Computed values

crystal; symmetry; theory; result
Zr2CrFe3; P6_3/mmc; r²SCAN; "magnitude of e²qQ/h at the Cr site 7.74 MHz; highest nuclear quadrupole resonance frequency of chromium 3.87 MHz; principal EFG component V_zz at the Fe site -3.91 ×10²¹ V/m²; electric field gradient asymmetry η at the iron nucleus 0.05"
Pt9Si2Sb; P4/mmm; r²SCAN; "mean Bader charge on platinum atoms -0.33 e; mean Bader charge on silicon atoms 1.00 e; mean Bader charge on antimony atoms 1.02 e"
Sr2MnIrO6; I4/m; r2SCAN+U; "principal EFG component V_zz at the Sr site -5.16 ×10²¹ V/m²; electric field gradient asymmetry η at the strontium nucleus 0.00; magnitude of e²qQ/h at the Sr site 38.0 MHz; highest nuclear quadrupole resonance frequency of strontium 6.34 MHz; principal EFG component V_zz at the Mn site -1.42 ×10²¹ V/m²; electric field gradient asymmetry η at the manganese nucleus 0.00"
Sc3Au4Si2; C2/m; r²SCAN; "number of electrons in occupied 3d states per Sc atom 1.9; occupied Sc 3d band centre relative to E_F -2.54 eV; number of electrons in occupied 5d states per Au atom 9.6; occupied Au 5d band centre relative to E_F -5.52 eV; number of electrons in occupied 3p states per Si atom 3.4; occupied Si 3p band centre relative to E_F -3.70 eV"
oxammite ((NH4)2C2O4·H2O); -; r2SCAN+rVV10; "number of electrons in occupied 2p states per N atom 4.3; nitrogen 2p band centre (filled states only, valence band top at zero) -6.77 eV"
KZnInCl4; P21/m; r2SCAN+rVV10; "mean Bader basin volume V_Bader of K 21.1 Å3; mean Bader basin volume V_Bader of Zn 12.0 Å3; mean Bader basin volume V_Bader of In 30.5 Å3; mean Bader basin volume V_Bader of Cl 32.1 Å3"
LaYO2Br2; P4mm; r2SCAN with spin–orbit coupling; "VB split-off energy 0.42 eV; spin splitting of the valence band 0.00 meV; spin splitting Δ_CB 0.00 meV"
Ca3Au4Bi; R-3m; r²SCAN; "color coordinate L* 82; CIELAB a* 0.00; b* value 1; CIELAB chroma C* 1"
Lu2Si2O7; P21/c; r²SCAN; splitting of the top two valence bands 0.00 eV
Cu5GeP; P4/mmm; r²SCAN; "real permittivity ε′ at 633 nm -0.78; imaginary permittivity ε″ at 633 nm 8.8"
In3VO7; Cmcm; r²SCAN; "hole effective mass along the a axis 1.2 mₑ; hole mass parallel to the c-axis 2.1 mₑ; hole effective mass along the b axis 2.9 mₑ"
Sc3CuSi3; C2/m; r²SCAN; atomic volume 17.0 Å3/atom
K2TlBiI6; R3; r2SCAN+rVV10; "d_NN(Bi–I) 3.09 Å; d_NN(Tl–I) 3.35 Å; d_NN(K–I) 3.47 Å"
Ca2CuNiN2; Pmmm; r²SCAN; "unscreened Drude ħω_p 3.25 eV; lowest principal unscreened plasma frequency 0.52 eV; lowest plasmon energy 11.94 eV; threshold photon energy ħω_ib for interband absorption 0.60 eV; α_s (opaque sample) 62 %; daylight transmittance of a 10 nm film 58 %"
TiMo3; P2_1/m; r²SCAN; "mean Bader charge on titanium atoms 1.18 e; mean Bader charge on molybdenum atoms -0.39 e"
SrMg4Ag; Pmma; r²SCAN; "number of electrons in occupied 4d states per Ag atom 9.9; occupied Ag 4d band centre relative to E_F -5.46 eV"